## amorphous InGaZnO₄, O atom (bonded to 3 In and 1 Ga; 2.99 Å from the defect) at interstitial H (charge -1; as H on metal; nearest metals Zn at 1.6 Å, Zn at 1.8 Å, Ga at 2.6 Å, Zn at 2.7 Å and In at 3.2 Å)
LAK on r2SCAN geometries results
remark: such values missed their lab check; a learned potential made the glass; usually not the lowest form at this charge
¹⁷O quadrupolar coupling constant C_Q: -2.58 MHz